{"compound": "K2SiN2", "space_group": "I-42d, no. 122", "method": "r2SCAN", "net magnetic moment μ [μB/atom]": 0.00}
{"compound": "VO", "space_group": "P63/mmc, no. 194", "method": "r2SCAN+U", "theoretical bandgap energy [eV]": 2.45}